beryllium zinc telluride (BeZnTe<sub>2</sub>) (I-42d), (110) face, 4.1 Å thick film by WC => electron affinity (EA) 2.87 eV
intermetallic Ti<sub>3</sub>Au<sub>5</sub> (110) (P4/mmm), 4.8 Å thick film by DFT-HSE06 => work function Φ 4.40 eV